Computed values

According to LDA, Ti-doped layered hexagonal GaN with charge-compensating cation vacancies (Ti on 12.5%, vacancies on 4.17% of cation sites), layers held flat (zero external stress, random alloy modelled by one Ga40Ti6N48 SQS) (remark: not checked against measurements) has a relative energy with respect to the wurtzite phase of 323.7 meV per formula unit.
At the r²SCAN+rVV10 level, GaN:Lu (25 cat%), layered hexagonal structure with the layers fixed flat (zero external stress, random alloy modelled by one Ga36Lu12N48 SQS) shows a cell volume normalised by the number of cation sites of 24.20 Å3 and a c/a ratio of 1.354.
At the LAK on r²SCAN geometries level, an In atom (bonded to 6 O at 2.08 to 2.54 Å) in InGaZnO4 (amorphous) (defect-free quenched configuration #2) (remark: such values missed their lab check, which had only other elements; a learned potential made the glass; the sign means little, as η is near 1) shows a ¹¹⁵In NQCC (C_Q) of 115 MHz.
At the transition-state theory on PBEsol with r²SCAN+rVV10's prefactor level, W_1 on Cu(110) (remark: the same calculation in r2SCAN+rVV10 missed its lab check on barriers; the adatom is metastable, as it's lower once it enters or rearranges the surface; functionals disagree on its spin; the prefactor is assumed, and may be tenfold off) shows a k_hop per path along the easiest direction (T = 25 °C) of 5.3e+10 s⁻¹ and a k_hop per path along the easiest direction (T = 100 °C) of 1.2e+11 s⁻¹.
At the r²SCAN+rVV10 level, a vacant O site at the 180° domain wall lying in the (010) plane of the polar o-phase (Pca2₁) of Hf0.5Zr0.5O2 (with the tetragonal pattern reversed and the polar layers in register, which is locally Pbca, cations ordered in planes that alternate along c, at +1% biaxial strain across the polar axis, charge +2, defect at (0.25, 0.25, 0.25) of the non-polar parent's cell, 4-fold O site, one defect per 53 Å² of wall, wall moving with oxygen crossing the cation plane) (remark: not checked against measurements) shows a DW migration barrier, defect-free, same wall area of 0.780 eV.
According to PBEsol, Pca2₁ HfO2 with 9.38% Zn on cation sites, compensated by vacancies on 4.69% of O sites (unstressed, one Hf29Zn3O61 special quasi-random structure, single-domain, long axis labelled 1, positive 3 along the polarization relative to the fluorite parent phase) (remark: not checked against measurements) has a second-order elastic constant C44 of 65 GPa, a second-order elastic constant C55 of 67 GPa and a second-order elastic constant C66 of 91 GPa.
According to r2SCAN, Si interstitial migration in NbN (niobium(III) nitride) (#187) (remark: not checked against measurements) has an in-plane migration barrier, (001) plane of 2.10 eV, an upper bound on the migration barrier for three-dimensional diffusion of 2.96 eV and a highest saddle-point energy along the Si diffusion path relative to bulk Si of 10.47 eV.
At the PBEsol level, a 6-atom Sn cluster on bare Si(100), with buckled dimers (p(2×2)) (unreacted with the surface) (remark: the same calculation in r2SCAN+rVV10 missed its lab check; a larger cell may hold a lower, longer shape; the flat form isn't level) shows an energy of the heaped or upright form less the flat-lying form of 0.68 eV.
At the r2SCAN level, amorphous Ga2O3 with one O atom replaced by N (charge +1, as N bonded to an O, with O bonded to Ga at 1.84 Å, Ga at 1.92 Å, and N bonded to Ga at 1.90 Å, Ga at 1.91 Å) (remark: a learned potential made the glass) shows a R_O-N of 1.534 Å, an ω_max of the defect (harmonic, host fixed) of 797 cm⁻¹, a net Bader charge of that oxygen atom of -0.95 e and a net Bader charge of that nitrogen atom of -0.88 e.
According to B3LYP-D4/C-PCM with no outer waters, aqueous-phase [Pb(C2H7NO)(H2O)4]2+ (distorted pentagonal pyramidal, singlet, ligand bound by 1 alcohol OH and 1 amine N, protonated at coordinated alcohol O; ligand, in any protonation state: ethanolamine) has a d(Pb–N_amine) of 2.471 Å, a bond length from Pb to the ligand's alcohol OH of 2.741 Å, a shortest Pb–Ow bond distance of 2.632 Å and a longest Pb–water bond distance of 2.721 Å.
At the r²SCAN ΔSCF level, the F(i)-P(N) complex in GaN (gallium mononitride) (charge +3, atom: F with 3 Ga at 1.93 to 2.21 Å and 1 P at 2.44 Å, part of the defect) (remark: such values missed their lab check, which had only other elements) shows a F 1s core-level binding energy shift relative to substitutional F on the N site in charge state +2 of -0.57 eV, an initial-state contribution to the F 1s core-level shift relative to substitutional F on the N site in charge state +2 of -0.69 eV and a final-state contribution to the F 1s core-level shift relative to F on the N site in charge state +2 of 0.12 eV.
At the ωB97M-V//ωB97X-D3(BJ) level, gaseous C4H5O2 (SMILES O=C1[CH]CCO1) (remark: not checked against measurements) shows an adiabatic electron affinity Eea of 1.63 eV.